Simulation summary

crystal, symmetry, system, theory, remark, result
MgZnO2, P4/mmm, "(110) surface, 8.6 Å film", PBE, -, VBM depth below vacuum 4.60 eV
CaAlBSnO6, R3, -, SevenNet-0 (machine-learned potential), doubtful: the cell is unstable against strain in DFT, bulk modulus B 95 GPa
Cd6Te4SSe, Cm, -, PBEsol, -, cell volume per atom 31.5 A^3/atom
ordered PtGe0.5Si0.5, P4mm, -, PBEsol, -, Debye temperature from elastic constants 306.8 K